With r2SCAN+rVV10, we obtain for the reaction Hf-O + HCl → Hf-Cl + H-O of one molecule with one Hf-O bond in Hf2Si2O5N2 with an amorphous structure (at one 2.02 Å bond picked for a low transition state, with the attacked Hf bonded to 3 O and 2 N, and the leaving O to 1 Si and 1 Hf at an angle of 104° to the bond) (remark: not checked against measurements; a learned potential made the glass; the search is unsure in glasses with a metal) an insertion energy of the intact molecule from the gas phase to a site beside the bond in the empty glass of 0.13 eV. With r2SCAN on HSE06 geometries, we obtain for a substitutional mercury dopant in C (carbon) in #227 (charge -1, spin 1/2, about C3v symmetry, nucleus: C with 4 C at 1.52 to 1.55 Å, 5.39 Å from the atom with the most spin, mean of 3 alike) (remark: in a test radical the isotropic part was over 25% off the all-electron value) a carbon-13 contact hyperfine coupling of 14.2 MHz and a dipolar ¹³C hyperfine coupling constant T (A∥ = a_iso + 2T) of 1.59 MHz. With PBEsol ΔSCF on r2SCAN+rVV10 geometries, we obtain for a C atom (in a molecule with no bond to the surface; bonded to 3 H and C; one of 6 alike) of intact adsorbed W(NtBu)2(NMe2)2 on hydroxyl-terminated α-Al2O3(0001) at a bridging OH coverage of 15.3 nm⁻² (adsorbate coverage of 0.73 per nm²) (remark: its lab check passed, but had no case like this) a C 1s binding energy (referenced to the vacuum level of the adsorbate-free surface, calibrated to one measured line) of 289.09 eV. With RPBE//rev-vdW-DF2, we obtain for OOH on ruthenium(0001) with a chd precoverage of 1.9 per nm² (1.59 nm² cell, chd: 1,3-cyclohexadiene) (remark: the same calculation in rev-vdW-DF2 missed its lab check on clean surfaces; an adsorbed state may be short-lived) a formation energy ΔE_f with respect to gaseous H2O and H2 of 3.39 eV. Calculations on an O atom (bonded to 3 In and 1 Zn; 3.55 Å from the defect) at an O vacancy (charge +2; the missing O was bonded to 4 In; nearest metals In at 2.2 Å, In at 2.4 Å, In at 2.5 Å, In at 2.8 Å and Zn at 3.3 Å) in amorphous In-Ga-Zn oxide (In:Ga:Zn = 3:1:1) with HSE06 on r2SCAN geometries (remark: such values missed their lab check; a learned potential made the glass; includes a lasting rearrangement of the glass) yield a nuclear quadrupole coupling constant C_Q of ¹⁷O of 3.19 MHz. With binary-encounter-Bethe (BEB) theory on G0W0 levels//ωB97X-D3(BJ), we obtain for gaseous SiH3(NMe2) (name: (dimethylamino)silane) (remark: not checked against measurements) an electron energy at the ionization cross section maximum of 70 eV. Calculations on an O atom (neighbours Ga at 1.86 Å (which has 4 O), Ga at 1.90 Å (5 O), Ga at 2.13 Å (5 O), Zn at 2.15 Å (3 O); 3.45 Å from the defect) at an O vacancy (charge 0; the missing O was bonded to 2 Ga and 1 Zn; nearest metals Zn at 1.6 Å, Ga at 1.7 Å, Ga at 1.7 Å, Ga at 3.2 Å and Ga at 3.7 Å) in amorphous ternary oxide containing gallium and zinc in a mole ratio of 5 to 1 with r2SCAN with a full core hole (remark: such values missed their lab check; a learned potential made the glass) yield an O K-edge absorption onset shift relative to the same atom without the defect of -0.33 eV and an O K-edge XANES centroid shift (same atom, with defect minus without) of 0.05 eV. With binary-encounter-Bethe (BEB) theory on G0W0 levels//ωB97X-D3(BJ), we obtain for gaseous AlH(NH2) (name: amidohydridoaluminium) (remark: not checked against measurements) a Maxwellian electron-impact ionization rate coefficient at T_e = 2 eV of 5.1e-16 m³/s, a Maxwellian electron-impact ionization rate coefficient at T_e = 3 eV of 3e-15 m³/s, a Maxwellian electron-impact ionization rate coefficient at T_e = 5 eV of 1.5e-14 m³/s and a Maxwellian electron-impact ionization rate coefficient at T_e = 10 eV of 6.1e-14 m³/s. With r²SCAN, we obtain for grain boundary diffusion of Cl along the Σ5 (210)[001] symmetric tilt grain boundary in fcc Cu (remark: this method missed its lab check) a solute segregation energy from the preferred site in bulk copper (negative for binding) of -1.37 eV. With HSE06, we obtain for Er on Sb's site in BiSbTe3 in P2/m (an ordered alloy) a minimum Er–Te interatomic distance in charge state 0 of 3.07 Å and a displacement of Er from the lattice site in charge state 0 of 0.12 Å. Calculations on a surface O atom (bonded to H and Si, and to In of the adsorbate; donating an H bond to O; 0.3 Å below the adsorbate-free surface's top heavy atom) beside intact adsorbed InMe2Cl on α-cristobalite SiO2(101) with 4.9 single silanols per nm² (coverage 0.61 per nm²) with r2SCAN ΔSCF on r2SCAN+rVV10 geometries (remark: its lab check passed, but had no case like this) yield an O 1s binding energy (referenced to the vacuum level of the adsorbate-free surface, calibrated to one measured line) of 538.99 eV, a XPS chemical shift of O 1s from the substrate component of 1.02 eV, an initial-state O 1s chemical shift referenced to the substrate signal of 0.96 eV and a final-state term of ΔE_B(O 1s) relative to the substrate peak of 0.06 eV. Calculations on a Hf atom (bonded to 6 O at 2.07 to 2.37 Å; 2.5 Å from the defect's centre; 3.5 Å into the amorphous HfO2 from the interface) at an O vacancy (charge -2; spin moment 2 μB; 5.1 Å into the amorphous HfO2 from the interface) in a stack of amorphous Al2O3 capped with amorphous HfO2 with HSE06 ΔSCF (remark: atoms' shifts narrowly missed their lab check; one small model of the interface; the mean of any spin-split line; includes a wider rearrangement of the stack; the frozen core made Hf's shifts 21% too large in test molecules) yield a XPS binding-energy shift of Hf 4f from the same atom's defect-free value of -2.19 eV. Calculations on an ordered monolayer of the alcohol C8H18O (R-OH → RO* + H*, R = octyl, H* on a surface anion) on bare tetragonal SrTiO3(001), SrO-ended with BEEF-vdW on rev-vdW-DF2 geometries (remark: not checked against measurements; a small difference, which magnifies errors) yield a reaction energy per additional molecule as coverage goes from 3.30 to 4.95 nm⁻² (negative if favourable) of -1.3 eV. With harmonic transition-state theory on optB88-vdW//rev-vdW-DF2, we obtain for AlH(CH3)2Cl* → Al(CH3)2Cl* + H* on the Al-terminated NiAl(100) surface (remark: the same calculation in rev-vdW-DF2 missed its lab check on barriers; a bond is so stretched that an adsorbate may be little more than its pieces) a decadic logarithm of the forward rate coefficient in s⁻¹ at 200 °C of 5.7, a decadic logarithm of the forward rate coefficient in s⁻¹ at 300 °C of 7.0 and a decadic logarithm of the forward rate coefficient in s⁻¹ at 400 °C of 7.9. Calculations on the reaction Ge-Ge + NH3 → Ge-NH2 + H-Ge of one molecule with one Ge-Ge bond in GeSe with an amorphous structure (at one 2.5 Å bond picked for a low transition state and for a low product, with the attacked Ge bonded to 3 Se and 1 Ge, and the leaving Ge to 4 Ge at angles of 82°, 107° and 112° to the bond) with transition-state theory on r2SCAN+rVV10 (remark: not checked against measurements; a learned potential made the glass; no tunnelling or back reaction) yield a log₁₀(k_0/s⁻¹) at 900 °C, with the zero-point term absorbed into the prefactor k_0 of 13.6. Calculations on the H3PO4-assisted hydrolysis of the Si-H bond of Si(OSiH3)(SiH3)2-H in aqueous solution (cluster model of silicon's native oxide) (3 added explicit waters, c(etchant) = 1 mol/L, along the associative path) with LC-ωPBE-D3(BJ)/SMD//B3LYP-D4 (remark: this method missed its lab check) yield a relative Gibbs energy of the pre-reactive complex (25 °C, separated reactants as zero) of 21.3 kJ mol⁻¹, a Gibbs free energy change at 25 °C from the separated reactants to transition state 1 (Si-O bond-forming step) of 87.2 kJ mol⁻¹, a relative Gibbs energy of intermediate 1 (adduct, 25 °C, separated reactants = 0) of 78.4 kJ mol⁻¹, a Gibbs energy ΔG of the 2nd intermediate (addition complex) relative to the infinitely separated reactants at 25 °C of 90.2 kJ mol⁻¹, a Gibbs energy of the third transition state relative to the separated reactants (Si-H breaks and 2 H transfers, 25 °C) of 97.8 kJ/mol and a ΔG of the product complex vs. separated reactants (25 °C) of -41.9 kJ mol⁻¹. With LC-ωPBE-D3(BJ)/SMD//B3LYP-D4, we obtain for the aqueous YCl2(H2O)-OY(OH)2(H2O) + HF + H3O⁺ reaction (Y–O cleavage, Y2O3 cluster model) (reactants plus 3 explicit H2O, preformed etchant complex conc. 1 M, incoming group attaches to the metal first) (remark: this method missed its lab check; the metal has fewer neighbors than in many solids, so may react far more easily than its film; the metal may hold too few waters; ωB97M-V's barriers on metals are below measured ones; forms with a further bridge, which can be much lower, were left out) a Gibbs free energy barrier at 25 °C (largest rise from the reactants or any preceding minimum) of 34.4 kJ mol⁻¹ and a lg(k/s⁻¹) per bond from Eyring theory at 25 °C and c(preassociated etchant) = 1 mol/L of 6.8. With rev-vdW-DF2, we obtain for an ordered monolayer of the aminosilane C8H21NSi (O-H* + R-SiMe2(NMe2) → O-SiMe2R* + HNMe2, R = butyl) on 4H-SiC(0001), with one OH on each top Si atom (grafting density 3.05 molecules/nm², 1 per simulation cell) (remark: on the hexagonally stacked one of this polytype's two terraces; the reference surface relaxed to a lower form) a number of gauche defects in the tails of 0 per cell, an average number of bonds between adsorbate and surface, N_b of 1 per molecule and an adsorbate–surface Si–O bond length of 1.70 Å. Calculations on hydrolytic cleavage of the Si-O linkage of Si(CH2SiH3)(OH)2-OSiH3 by water, assisted by H3PO4(aq) (cluster model, low-k film or silane monolayer) (extra explicit waters: 3, etchant: 1 M, mechanism: associative, path: alternative to the lowest found) with ωB97M-V/SMD//B3LYP-D4 (remark: this method missed its lab check) yield a Gibbs free energy barrier at 25 °C (largest rise from the reactants or any preceding minimum) of 99.9 kJ mol⁻¹. With binary-encounter-Bethe (BEB) theory on Hartree-Fock orbitals with an ωB97M-V threshold, we obtain for gaseous Si(nPr)(OMe)2 (name: dimethoxo(propyl)silicon) (remark: this method missed its lab check) a σ_max (total electron-impact ionization) of 19.3 Å². Calculations on the reaction O-H* + O-Mg(C5H5)* → (O)2Mg* + CpH (later ligand exchange; following O-H* + MgCp2 → O-Mg(C5H5)* + CpH; the grafted Mg is bonded to two O and one OH of the surface) on monoclinic HfO2(001) bearing 7.6 bridging OH per nm² (hydroxylated) (in-plane supercell area of 1.06 nm²) with r2SCAN+rVV10 (remark: not checked against measurements) yield an energy of reaction including desorption of the gaseous product of 2.50 eV, a reaction energy at the most stable site found, to the separated products of 1.65 eV, an E_adsorbed products − E_reactants, before desorption of 1.18 eV and an E_des of the gas-phase product of 1.32 eV. Calculations on a C atom (bonded to H, 2 C and Os; one of 10 alike) of gaseous bis(cyclopentadienyl)osmium (OsCp2) (isolated gas-phase molecule) with all-electron r2SCAN ΔSCF on r2SCAN+rVV10 geometries (remark: its lab check passed, but lacked some of these elements) yield a carbon 1s core-electron binding energy shift (ΔCEBE) from C bonded to 4 H in gaseous CH4 of -0.69 eV. With RPBE on r2SCAN geometries, we obtain for interstitial vanadium diffusion in TaN (tantalum nitride) in #189 (remark: not checked against measurements) a migration energy in the (001) plane of 1.08 eV and an activation energy for migration in three dimensions of 1.22 eV. Calculations on a shorted capacitor of wurtzite AlN (0001) between Ag(001) electrodes (8 cation planes thick, fcc Ag strained to fit the film, abrupt single-domain model, at the interface that the polarization points toward) with r2SCAN+rVV10 (remark: not checked against measurements; the electrode is strained by up to 7.0%; an electrode reconstructed) yield an interfacial Al–Ag contact density (Al in the film, Ag in the electrode) of 29.2 per nm², a minimum d(Al–Ag) across the interface (film Al, electrode Ag) of 2.66 Å and an average Al(film)–Ag(electrode) contact distance of 2.89 Å.